Computed values

Th2NbB6C3 (P6/mmm) / DFT-r2SCAN / lightness (L*): 73 / CIELAB a*: 9 / b*: 7 / chroma in the CIE L*a*b* colour space: 12
Ti5Ru4Pd (P4/mmm) / DFT-r2SCAN / lightness (L*): 79 / CIELAB a*: 1 / b*: -3 / chroma in the CIE L*a*b* colour space: 3
Sc4Ir5In (P4/mmm) / DFT-r2SCAN / lightness (L*): 76 / CIELAB a*: 2 / b*: 15 / chroma in the CIE L*a*b* colour space: 16
Tb3Cu4Si4 (Immm) / DFT-r2SCAN / lightness (L*): 74 / CIELAB a*: 2 / b*: -1 / chroma in the CIE L*a*b* colour space: 2
YPtZn4 (Cmcm) / DFT-r2SCAN / lightness (L*): 87 / CIELAB a*: -1 / b*: 10 / chroma in the CIE L*a*b* colour space: 10
Mg3ZnGa (C2/m) / DFT-r2SCAN / lightness (L*): 91 / CIELAB a*: -2 / b*: -1 / chroma in the CIE L*a*b* colour space: 2
SnGe2Te3 (Immm) / r²SCAN+rVV10 / lightness (L*): 90 / CIELAB a*: 1 / b*: -3 / chroma in the CIE L*a*b* colour space: 3
CaMgAg (Cmcm) / DFT-r2SCAN / lightness (L*): 90 / CIELAB a*: 1 / b*: 2 / chroma in the CIE L*a*b* colour space: 2